Simulation summary

At the DFT-LDA level, hexagonal calcium lead hydride CaPbH4 [P-6m2] shows a unit-cell edge length a of 3.839 Å, a lattice constant c of 5.117 Å, a density ρ of 6.389 g/cm³ and an average nearest-neighbour interatomic distance of 2.273 Å. At the DFT (PBEsol) level, tetragonal cesium lanthanum molybdenum oxide CsLaMoO5 [P4/nmm] (under an applied pressure of 3 GPa) shows a unit-cell edge length a of 5.799 Å, a lattice constant c of 8.168 Å, a density ρ of 5.414 g/cm³, an average nearest-neighbour interatomic distance of 2.053 Å, a minimum distance from Mo to its nearest neighbors of 1.753 Å and a longest Mo–neighbour distance in the first coordination sphere of 1.877 Å. At the DFT (PBEsol) level, a 2D sheet of tungsten molybdenum selenide WMoSe4 shows a unit-cell edge length a of 3.270 Å, a lattice parameter b of 5.664 Å, an average nearest-neighbour interatomic distance of 2.518 Å, a thickness d from the bottommost to the topmost atom of 3.335 Å, a minimum distance from W to its nearest neighbors of 2.517 Å and a longest W–neighbour distance in the first coordination sphere of 2.521 Å. At the DFT (PBE) level, orthorhombic titanium monosilicide [Cmmm] (uniaxial [100] strain of -2%) shows a unit-cell edge length a of 3.584 Å, a lattice parameter b of 4.246 Å, a lattice constant c of 3.825 Å, a density ρ of 4.333 g/cm³, an average nearest-neighbour interatomic distance of 2.621 Å and a minimum distance from Ti to its nearest neighbors of 2.621 Å. Experimentally, unstrained TiSi (orthorhombic, Pnma) has a density of 4.32 g/cm³ (theoretical density). At the r2SCAN meta-GGA level, monoclinic Pb6S5Se [C2/m] ((001) in-plane biaxial strain of +3%) shows a unit-cell edge length a of 19.08 Å, a lattice parameter b of 4.377 Å, a lattice constant c of 8.339 Å, a density ρ of 7.314 g/cm³, an average nearest-neighbour interatomic distance of 3.009 Å and a minimum distance from Pb to its nearest neighbors of 2.977 Å. According to DFT (PBE), tetragonal manganese iron zinc carbide Mn2FeZnC [P4/mmm] has a unit-cell edge length a of 3.880 Å, a lattice constant c of 3.755 Å, a density ρ of 7.144 g/cm³, an average nearest-neighbour interatomic distance of 2.067 Å, a minimum distance from C to its nearest neighbors of 1.877 Å and a longest C–neighbour distance in the first coordination sphere of 1.940 Å. According to DFT (PBE), orthorhombic CoNiAl2 intermetallic [Cmcm] ((001) in-plane biaxial strain of +1%) has a unit-cell edge length a of 5.749 Å, a lattice parameter b of 8.260 Å, a lattice constant c of 4.062 Å, a density ρ of 5.909 g/cm³, an average nearest-neighbour interatomic distance of 2.485 Å and a minimum distance from Al to its nearest neighbors of 2.484 Å. At the DFT (PBE) level, trigonal Si2CGe [P3m1] (uniaxial [0001] strain of -0.75%) shows a unit-cell edge length a of 3.473 Å, a lattice constant c of 23.58 Å, a density ρ of 3.796 g/cm³, an average nearest-neighbour interatomic distance of 2.064 Å, a minimum distance from Si to its nearest neighbors of 1.895 Å and a longest Si–neighbour distance in the first coordination sphere of 2.362 Å. According to DFT (PBEsol), monoclinic tantalum niobium molybdenum carbide Ta2NbMoC4 [C2/m] has a unit-cell edge length a of 10.35 Å, a lattice parameter b of 3.118 Å, a lattice constant c of 5.423 Å, a density ρ of 11.54 g/cm³, an average nearest-neighbour interatomic distance of 2.191 Å and an interaxial angle β in the conventional cell of 100.0 deg. According to PBE+D3(BJ), B3 zinc oxide has a unit-cell edge length a of 4.584 Å, a density ρ of 5.612 g/cm³, an average nearest-neighbour interatomic distance of 1.985 Å and a d_min(Zn–any atom) of 1.985 Å. As measured, it has a = 4.47 Å (zinc-blende). As measured, ZnO (zincite, P63mc) has a density of 5.606 g/cm³. At the DFT (PBEsol) level, tetragonal Lu2CH2 [I-4m2] shows a unit-cell edge length a of 4.014 Å, a lattice constant c of 11.97 Å, a density ρ of 6.266 g/cm³ and an average nearest-neighbour interatomic distance of 2.115 Å. According to DFT (PBEsol), tetragonal calcium copper tin oxide CaCuSnO4 [I4mm] (under an applied pressure of 1.5 GPa) has a unit-cell edge length a of 3.756 Å, a lattice constant c of 11.43 Å, a density ρ of 5.896 g/cm³, an average nearest-neighbour interatomic distance of 2.038 Å, a minimum distance from O to its nearest neighbors of 1.883 Å and a longest O–neighbour distance in the first coordination sphere of 2.293 Å.